Simulation summary

crystal	method	remark	transition-state energy relative to the adsorbed reactant [eV]
CHNH2(ads) → CNH2(ads) + H(ads) on tetragonal MoSi2(110) (Mo/Si termination)	optB88-vdW//rev-vdW-DF2	the same calculation in rev-vdW-DF2 missed its lab check	0.51